First-principles data

crystal & symmetry & theory & lowest q = 0 optical phonon frequency ν$_{opt}$ (minus sign if imaginary) [1/cm] & mean high-frequency relative permittivity & static refractive index n(0) averaged over directions & double refraction (n$_e$ − n$_o$) \\
\hline
Na$_2$ZnSiTe$_4$ & I$\bar{4}$, no. 82 & PBEsol & 27.45 & 6.845 & 2.616 & -0.033 \\